{"formula": "hydroxylated α-Al2O3(0001), with 5.1 terminal OH and 5.1 bridging OH per nm²", "case": "O atom (bonded to H and C, and to Al of the surface; donating an H bond to O) of intact adsorbed MeOH, coverage 0.73 per nm²", "xc": "PBEsol ΔSCF on r2SCAN+rVV10 geometries", "remark": "not checked against measurements; a bond of the surface opens", "core-level O 1s binding-energy shift (relative to O bonded to H and C in gaseous MeOH) [eV]": 0.85}
{"formula": "pristine Ru(0001)", "case": "band of the skeletal bend at C bonded to Ni, O and Ru (mixed with the skeletal bend at Ni bonded to three C and three Ru; the lower in wavenumber of 2 such; one mode per cell) at the reacting site after the step Ni(CO)4 → Ni(CO)3* + CO*, in-plane cell area of 1.0 nm²", "xc": "PBEsol", "remark": "not checked against measurements; the product may have lower forms", "infrared intensity (per cell, field normal to the surface) [km/mol]": 0.0}
{"formula": "cubic aluminum nitride", "sg": "F4̄3m", "measured": "a = 4.38 Å (zincblende, 298 K)", "xc": "RPBE", "lattice constant a [Å]": 4.426}
{"formula": "dissociation of adsorbed CH₃CH₂I into adsorbed CH₂CH₂I and H on CO-precovered Ir(111) (7.8 CO per nm²)", "case": "in-plane cell area 1.03 nm²", "xc": "harmonic transition-state theory on RPBE//rev-vdW-DF2", "remark": "the layer rearranges into a higher form than its reference, and a lower one may exist; the barrier may be too high, as the path starts above the reactants' lowest state; the reactant is unbound in this method, so this means little", "log10 of the forward rate constant in s⁻¹ (200 °C)": -12.7, "log10 of the forward rate constant in s⁻¹ (300 °C)": -8.4, "log10 of the forward rate constant in s⁻¹ (400 °C)": -5.4}
{"formula": "β-silicon nitride", "sg": "P6₃/m", "case": "B-on-Si substitution, charge state 0, 1 unpaired electron, isotropic average", "xc": "PBEsol (partly with r2SCAN force constants) + T-matrix and Boltzmann transport", "remark": "the same calculation in r2SCAN missed its lab check; leaves out scattering by the defect's spin or reorientation; this method makes the pure crystal's conductivity far too high; a defect's relative effect may be much too large; sensitive to a small gap between the defect's levels", "threshold defect concentration (lowering the lattice thermal conductivity at 300 K by 10%) [cm⁻³]": 2.7e+19, "threshold defect concentration (lowering the lattice thermal conductivity at 300 K by 50%) [cm⁻³]": 3.8e+20}
{"formula": "gaseous SbH2(OtBu)", "case": "name: (tert-butoxo)dihydridoantimony", "xc": "ωB97M-V without VV10//ωB97X-D3(BJ)", "remark": "not checked against measurements", "mean static electronic polarizability [Å³]": 14.4}
{"formula": "HfSiO4", "sg": "I41/amd", "case": "Ge on Hf's site, charge +1, spin 1/2, about C1 symmetry, nucleus: O with 1 Si at 1.57 Å and 1 Hf at 2.08 Å, 2.56 Å from the atom with the most spin", "xc": "PBEsol on HSE06 geometries", "remark": "the sign means little, as η is near 1", "quadrupole coupling eQVzz/h of ¹⁷O [MHz]": -2.35}
{"formula": "m-hafnia", "case": "Mg–H complex (Mg_Hf–Hᵢ), net magnetization 1 μB (q = 0), 0 μB (q = -1)", "xc": "DD-r2SCAN", "remark": "one charge is never the lowest (negative U)", "mass-weighted displacement ΔQ between the charge states (0/-1) [amu^½ Å]": 3.64, "largest displacement of an atom between the charge states (0/-1) [Å]": 0.24}
{"formula": "a-InGaZnO (In:Ga:Zn = 2:1:3)", "case": "Zn atom (bonded to 4 O; 3.73 Å from the defect) at an O vacancy holding one H (charge +1; as H on metal; the missing O was bonded to 2 In, 1 Ga and 1 Zn; nearest metals Ga at 1.7 Å, In at 2.2 Å, In at 2.5 Å, Zn at 2.5 Å and Ga at 3.2 Å)", "xc": "LAK on r2SCAN geometries", "remark": "such values missed their lab check; a learned potential made the glass", "quadrupole coupling C_Q of ⁶⁷Zn [MHz]": 21.5}
{"formula": "a-InGaZnO (In:Ga:Zn = 5:1:6)", "case": "hydroxyl's O at interstitial H (charge +1)", "xc": "r2SCAN", "remark": "such values missed their lab check; a learned potential made the glass; some sites aren't minima in HSE06; some sites include a lasting rearrangement of the glass", "size of the quadrupole coupling C_Q of ¹⁷O (mean over 30 sites) [MHz]": 5.32, "size of the quadrupole coupling C_Q of ¹⁷O (lowest of 30 sites) [MHz]": 3.24, "size of the quadrupole coupling C_Q of ¹⁷O (highest of 30 sites) [MHz]": 7.04, "scatter (1σ) of the size of the quadrupole coupling C_Q of ¹⁷O (over 30 sites) [MHz]": 1.14, "size of the quadrupole coupling C_Q of ¹⁷O (mean over the 11 sites where it's bonded to 2 In and 1 Zn) [MHz]": 5.26, "size of the quadrupole coupling C_Q of ¹⁷O (mean over the 7 sites where it's bonded to 3 In) [MHz]": 5.58}
{"formula": "single Ru atom adsorbed on a pseudomorphic Co bilayer on Rh(111)", "xc": "r2SCAN+rVV10", "remark": "not checked against measurements; the search for paths was incomplete; a lower site may have been missed; it's partly embedded in the top layer; functionals disagree on its spin; the added element's arrangement is assumed", "hopping diffusion barrier in the easiest direction [eV]": 0.392, "barrier for exchange with a surface atom [eV]": 0.510}
{"formula": "amorphous Ga-Zn oxide (Ga:Zn = 1:5)", "case": "O atom (bonded to 1 Ga and 3 Zn at 1.83 to 2.14 Å), defect-free, quenched sample 3", "xc": "LAK on r2SCAN geometries", "remark": "such values missed their lab check; a learned potential made the glass", "quadrupole coupling C_Q of ¹⁷O [MHz]": -2.35}
{"formula": "OH⁻-induced splitting of the In–O bond in a water-solvated indium silicate cluster (In(OH)₂(H₂O)-OSi(OH)₃)", "case": "3 additional explicit water molecules, 1 M etchant, hydrolysis", "xc": "ωB97M-V/C-PCM//B3LYP-D4", "remark": "this method missed its lab check; includes the metal's uptake of water; the metal may hold too few waters; forms with a further bridge, which can be much lower, were left out", "Gibbs energy of the product complex relative to the separated reactants (25 °C) [kJ/mol]": -73.5}
{"formula": "cubic cobalt monosilicide", "sg": "P2₁3", "case": "sulfur trapped by the silicon vacancy", "xc": "r2SCAN", "remark": "not checked against measurements; the small cell strains the interstitial, raising its energy", "log10 of the vacancies per host atom needed to trap half of the S (100 °C)": -100.9, "log10 of the vacancies per host atom needed to trap half of the S (400 °C)": -56.0, "log10 of the vacancies per host atom needed to trap half of the S (800 °C)": -35.2}
{"formula": "otherwise H-terminated diamond(001)-(2×1) surface", "case": "reaction PH2* → PH* + H* (decomposition of an adsorbed fragment; the group's H moves to a surface C atom that is bonded to its site) at the two atoms of one dimer (C-PH2 and bare C), A = 1.01 nm² per surface cell", "xc": "transition-state theory on ωB97M-V//r2SCAN+rVV10 with a CCSD(T) cluster correction", "remark": "r2SCAN+rVV10 missed its lab check on barriers", "log10 of the rate constant of crossing the barrier in s⁻¹ (700 °C)": 9.2, "log10 of the rate constant of crossing the barrier in s⁻¹ (900 °C)": 9.9, "log10 of the rate constant of crossing the barrier in s⁻¹ (1100 °C)": 10.4}
{"formula": "an O vacancy near the interface of amorphous HfO2 on amorphous Al2O3", "case": "4.1 Å into the amorphous Al2O3 from interface 1, at a site bonded to 3 Al", "xc": "HISS", "remark": "one site in one model; a nearby site is lower; a lower state of another sort isn't counted; a lower structure may be missing; the same calculation in HSE06 missed its lab check", "transition level above valence band of amorphous HfO2 (+2/0) [eV]": 4.64}
{"formula": "the gas-phase protolysis Ti(CH3)Cl3 + H2O2 → Ti(CH3)(OOH)Cl2 + HCl", "xc": "ωB97M-V//ωB97X-D3(BJ)", "remark": "this method missed its lab check on transition metals' reaction enthalpies", "reaction enthalpy at 298 K [kJ/mol]": -3.0, "Gibbs energy of reaction at 100 °C and 1 bar [kJ/mol]": 1.6, "Gibbs energy of reaction at 200 °C and 1 bar [kJ/mol]": 3.0, "Gibbs energy of reaction at 300 °C and 1 bar [kJ/mol]": 4.3, "Gibbs energy of reaction at 400 °C and 1 bar [kJ/mol]": 5.5}
{"formula": "HfCp2(NH) adsorbed on Hf/N-terminated HfN(100)", "xc": "rev-vdW-DF2", "remark": "an adsorbate's ring lies on the surface, and has nearly left its metal", "net Bader charge on the adsorbate [e]": -1.07, "work function change on adsorption (one adsorbate per 1.54 nm²) [eV]": -0.06, "highest harmonic wavenumber of the adsorbate [cm-1]": 3422}
{"formula": "β-Ga2O3", "sg": "C2/m", "case": "Ca on Ga's site next to Fe on Ga's site, charge -1, spin 5/2, on the Ga site with 6 O at a mean 2.00 Å and the Ga site with 6 O at a mean 2.00 Å, about C1 symmetry, nucleus: Ca with 6 O at 2.16 to 2.31 Å, part of the defect, 3.08 Å from the atom with the most spin", "xc": "PBEsol on HSE06 geometries", "remark": "the isotropic part lacks core polarization", "isotropic ⁴³Ca hyperfine coupling a [MHz]": -0.91, "axial ⁴³Ca hyperfine coupling b (A∥ = a + 2b) [MHz]": -0.21}
{"formula": "trigonal Al₃Ni₂", "sg": "P3̄m1", "case": "Fe-on-Ni substitution, chemical potentials bounded by the elemental phases or spontaneous vacancy formation, competing compounds not considered", "xc": "PBEsol on r2SCAN geometries", "remark": "not checked against measurements", "solution energy (Ni-rich, Fe from bulk Fe) [eV]": 1.10, "solution energy (Al-rich, Fe from bulk Fe) [eV]": -0.45}
{"formula": "amorphous In-Ga mixed oxide with a molar In-to-Ga ratio of 3:1", "case": "O atom (bonded to 2 In and 2 Ga; 2.70 Å from the defect) at interstitial H (charge -1; as H on metal; nearest metals Ga at 1.6 Å, Ga at 2.9 Å, In at 2.9 Å, In at 3.0 Å and Ga at 3.2 Å)", "xc": "r2SCAN", "remark": "not checked against measurements; a learned potential made the glass; usually not the lowest form at this charge; without the cell's charged background, about 0.2 eV higher per unit of positive charge; with the core hole its sign may differ", "initial-state O 1s binding-energy shift (relative to its element's mean in the defect-free film) [eV]": -0.10, "initial-state O 1s binding-energy shift (relative to the same atom without the defect) [eV]": -0.21}
{"formula": "reaction Sc(CH3NCH2)* → Sc* + CH3NCH2* on Sc/Si-terminated ScSi(010) (axes c < a < b)", "xc": "optB88-vdW//rev-vdW-DF2", "remark": "the same calculation in rev-vdW-DF2 missed its lab check", "activation barrier from the adsorbed reactant [eV]": 1.82}
{"formula": "A-type lanthana", "case": "Ge–vacancy complex (Ge_La–V_O), charge 0, spin 1/2, on the O site with 4 La at a mean 2.39 Å, about Cs symmetry, nucleus: La with 7 O at 2.40 to 2.74 Å, 5.59 Å from the atom with the most spin", "xc": "PBEsol on HSE06 geometries", "remark": "this charge is never the stable one; the isotropic part lacks core polarization", "isotropic ¹³⁹La hyperfine coupling a [MHz]": 10.8, "axial ¹³⁹La hyperfine coupling b (A∥ = a + 2b) [MHz]": 1.31}
{"formula": "GaAl7N8", "sg": "Cm", "case": "Ag on Al's site, an ordered alloy, on the 2a site with 4 N neighbours at a mean 1.90 Å, with the pure elements as reservoirs", "xc": "rev-vdW-DF2 with HSE06 band edges", "remark": "not converged with the cell's size; not checked against measurements", "formation energy with Fermi level in mid gap [eV]": 7.26, "most stable charge with Fermi level in mid gap [e]": -1}